DFT results

- BiSiTe₃ (P3̄1m), Se at the Te position, in the growth that favours it most: r2SCAN+rVV10 with HSE06 band edges defect formation energy of the 0 charge state for EF at the valence band edge 0.07 eV, defect formation energy of the -1 charge state for EF at the valence band edge 1.47 eV, defect formation energy of the -2 charge state for EF at the valence band edge 2.41 eV
- LaCuTeS (P21/c), (11-1) surface, ending in Te over Cu: r²SCAN outward shift δz of outer Te atoms with respect to mid-slab 0.14 Å
- Cu₂P₇ (C2/m), S at the P position, site 8j at 0.12 0.34 0.17: r2SCAN with HSE06 band edges no. of unpaired electrons for defect charge +1 0.00, no. of unpaired electrons for defect charge 0 1, no. of unpaired electrons for defect charge -1 0.00
- Hf₂N₂Se (P6₃/mmc), F at the Se position, in the growth that favours it most: r2SCAN with HSE06 band edges formation energy (EF = Eg/2) 0.33 eV
- Ag2Zn2F7 (Fd-3m), (100) surface, ending in 2 F (out of 5 F) over F and, on the other side, ending in 3 F (out of 5 F) over F: r²SCAN avg. surface energy γs 0.69 J m-2, mean direction-averaged surface stress (tensile positive) 0.9 N/m
- Ti₄CN (P2₁/c), (100) surface plane, outermost layer Ti, subsurface N: r²SCAN vacuum work function 3.00 eV
- Zn₂WO₄ (C2/c), (010) surface plane, outermost layer 2 O, subsurface 2 Zn, from the bulk band edges: HSE06 ionisation energy 5.91 eV
- Sr₂Bi₂O₅ (P2₁/m), H in an interstitial position, in the growth that favours it most: r2SCAN with HSE06 band edges defect formation energy of the +1 charge state for EF at the valence band edge -1.13 eV, defect formation energy of the -1 charge state for EF at the valence band edge 4.10 eV
- Hf₃SnO₈ (P2), interstitial Sn, in the growth that favours it most: r2SCAN with HSE06 band edges (remark: further charges may be stable) defect formation energy of the +4 charge state for EF at the valence band edge -7.96 eV, defect formation energy of the +3 charge state for EF at the valence band edge -4.18 eV, defect formation energy of the +2 charge state for EF at the valence band edge -1.32 eV, defect formation energy of the +1 charge state for EF at the valence band edge 3.21 eV, defect formation energy of the 0 charge state for EF at the valence band edge 7.05 eV
- NpHIBr (R3m): r2SCAN+rVV10 layer thickness between outermost atomic planes 4.11 Å, layer strain upon isolation from the bulk 0.0 %, bulk interlayer spacing 7.40 Å, shortest interatomic distance between layers 4.03 Å
- HfZr3O8 (I-42m), interstitial Zr: r2SCAN with HSE06 band edges (remark: further charges may be stable) (4+/2+) transition level above the valence band 3.63 eV, (4+/2+) transition level below the conduction band 2.20 eV, (2+/+) double donor level above the valence band 4.07 eV, (2+/+) double donor level below the conduction band 1.76 eV, (+/0) donor level above the valence band 4.24 eV, (+/0) donor level below the conduction band 1.58 eV
- Cu₂ScGaO₄ (P3̄m1), Zr at the Sc position: HSE06 (+/0) donor level above the valence band 2.46 eV, (+/0) donor level below the conduction band 0.06 eV
- Sr3ZnPtO6 (R-3c), (10-11) surface, ending in Sr over O, from the bulk band edges: HSE06 ionisation energy 4.67 eV
- ZnTaO₃ (P1̄), (001) surface plane, outermost layer O, subsurface TaO, from the bulk band edges: HSE06 ionisation energy 6.61 eV
- BiSnSbO₆ (P312), Sb antisite on the Sn site: r2SCAN with HSE06 band edges no. of unpaired electrons for defect charge +1 0.00, no. of unpaired electrons for defect charge 0 1, no. of unpaired electrons for defect charge -1 0.00
- hexagonal La2O3 (P-3m1), N on O's site next to a vacancy of O: HSE06 (remark: the host may rearrange around N_O–v_O(+8); N_O–v_O(+8) may not be converged; N_O–v_O(+7) has rearranged away from the named sites; N_O–v_O(+7) may not be converged; a level of N_O–v_O may be missing) (8+/7+) transition level above the valence band 0.53 eV, (8+/7+) transition level below the conduction band 4.78 eV
- Tl₃VSe₄ (I4̄3m), Pb at the Tl position: r2SCAN+rVV10 with HSE06 band edges zero-phonon line for hole capture in charge state 0 1.48 eV, structural relaxation energy after a defect of charge 0 captures a hole 0.20 eV, avg. phonon energy (h⁺ capture at q = 0) 23 meV, Huang–Rhys factor (lower bound) for hole capture in the 0 charge state 8.6, classical barrier for nonradiative hole capture in charge state 0 2.07 eV, luminescence peak if a centre of charge 0 captures a hole radiatively 1.28 eV
- HgGa₄Sb₄Te (R3m), Sb antisite on the Te site: r2SCAN+rVV10 with HSE06 band edges (0/−) acceptor level above the valence band 0.02 eV, (0/−) acceptor level below the conduction band 0.55 eV
- TiPdGe (P6̄2m), (101̄0) surface plane, outermost layer Pd, subsurface Ge: r²SCAN vacuum work function 4.41 eV
- rhombohedral BaTiO₃, F at the O position: HSE06 (remark: further charges may be stable) (+/0) donor level above the valence band 3.47 eV, (+/0) donor level below the conduction band 0.73 eV
- β-Ga₂O₃, diffusion of interstitial Mg, charge state +2: HSE06 (remark: this method missed its lab check) E_mig for diffusion along [0 1 0] 0.65 eV
- K₂SeBr₆ (P4/mnc), S at the Br position, site 4e at 0 0 0.24: r2SCAN+rVV10 with HSE06 band edges no-phonon line energy for electron trapping by the defect in charge state 0 1.32 eV, lattice relaxation energy for electron capture by the 0 charge state 0.97 eV, average phonon energy for electron capture in charge state 0 20 meV, S (Huang–Rhys, lower bound) for e⁻ capture at q = 0 49.7, configuration-coordinate crossing-point barrier for electron capture by the 0 charge state 0.03 eV
- chalcopyrite CdSnP₂, P-site vacancy: DD-RSH-CAM (+/0) donor level above the valence band 0.63 eV, (+/0) donor level below the conduction band 0.60 eV, (0/−) acceptor level above the valence band 0.88 eV, (0/−) acceptor level below the conduction band 0.35 eV
- Rb₂Li₂GeO₄ (P1̄), (101) surface plane, outermost layer Li, subsurface 2 Rb, from the bulk band edges: r²SCAN electron affinity (EA) -0.15 eV